HSE06 run on corundum (Al2O3), aluminum vacancy (V_Al), charge -1, spin 1, about C1 symmetry, nucleus: O with 4 Al at 1.85 to 2.08 Å, 2.3 Å from the atom with the most spin, mean of 2 alike finished: ¹⁷O A_iso = -16.0 MHz, anisotropic part b of the ¹⁷O hyperfine interaction (A∥ = a_iso + 2b) = -11.1 MHz, eQV_zz/h at the ¹⁷O nucleus = 3.32 MHz, asymmetry parameter η = 0.64, local spin population from Voronoi analysis = 0.126 electrons, Ns↑ − Ns↓ in the atom's PAW sphere = 0.005 electrons
scalar-relativistic MP2 run on single gas-phase pair of neutral Rb and Ba atoms, lowest electronic state found, classical scattering by the repulsive part of the potential, by centre-of-mass energy (remark: not checked against measurements) finished: elastic momentum-transfer cross section Qm at 100 eV = 6.17 Å², elastic momentum-transfer cross section Qm at 300 eV = 3.65 Å², elastic momentum-transfer cross section Qm at 1000 eV = 1.90 Å²
harmonic transition-state theory on r2SCAN+rVV10//rev-vdW-DF2 run on the reaction Ti(CH3CH(CH3)O)3(NH2)* → Ti(CH3CH(CH3)OH)(CH3CH(CH3)O)2(NH)* on N/Ti-terminated TiN(100) (remark: the same calculation in rev-vdW-DF2 missed its lab check on barriers; no saddle, and the path may rise further) finished: log10(k1/s⁻¹), forward step, T = 200 °C = -4.9, log10(k1/s⁻¹), forward step, T = 300 °C = -1.5, log10(k1/s⁻¹), forward step, T = 400 °C = 0.8, 300 °C reverse rate constant, log10(k/s⁻¹) = 13.1
RPBE//rev-vdW-DF2 run on the reaction SiCl2F2* → SiClF2* + Cl* on Si-terminated CoSi2(111) (remark: the reactant is unbound in this method, so this means little) finished: transition-state energy relative to the adsorbed reactant = 1.31 eV
ωB97M-V//ωB97X-D3(BJ) run on dissociation of gas-phase TiF(NH3)⁺ into Ti(NH3)⁺ and F (remark: not checked against measurements) finished: energy change on dissociation at 0 K = 5.65 eV
LAK + Landauer transport run on Ta at the Σ13 (510) symmetric tilt boundary with a [001] tilt axis in bcc molybdenum, substituting for Mo, 3.95 solute atoms per nm² (remark: the same calculation in r2SCAN missed its lab check on pure metals' clean boundaries; may not be converged) finished: RA_doped − RA_clean = 0.037 fΩ m², resistance-area product = 0.662 fΩ m², mean electron reflectance = 44.2 %, Landauer conductance per unit area = 0.6670 ×10¹⁵ S/m²
rev-vdW-DF2 run on loss of one H atom from adsorbed CH3CNCH3 to the Al/Ir-terminated IrAl(110) surface, leaving CH3CNCH2* and H* (remark: this method missed its lab check; a stray imaginary mode, so a lower structure may lie near) finished: transition-state energy relative to the adsorbed reactant = 1.16 eV
B2GP-PLYP-D3(BJ)//ωB97X-D3(BJ) run on gaseous ZrCl(OEt), name: chloro(ethoxo)zirconium (remark: not checked against measurements; a ground state's spin is unsure) finished: adiabatic ionization energy = 6.31 eV, EA_vert = 0.85 eV, adiabatic EA = 1.04 eV